Within PBE, CsTi2S4 [R-3m] is found to have a calculated band gap of 0.00 eV.